{"formula": "hydroxylated α-cristobalite SiO2(101) (single silanols, 4.9 OH/nm²)", "case": "reaction O-AlMe2* + tBuOH → O-AlMe(OtBu)* + CH4 (co-reactant's ligand exchange; following O-H* + AlMe3 → O-AlMe2* + CH4; the grafted Al is bonded to one O and one OH of the surface), periodic cell with a 1.63 nm² cross section", "xc": "HSE06-D3(BJ)//r2SCAN+rVV10 with a CCSD(T) cluster correction", "remark": "r2SCAN+rVV10 missed its lab check on barriers", "activation energy E_a measured from the adsorbed state [eV]": 1.03, "transition-state energy relative to the separated reactants [eV]": -0.07, "E(TS) − E(adsorbed products) [eV]": 1.38}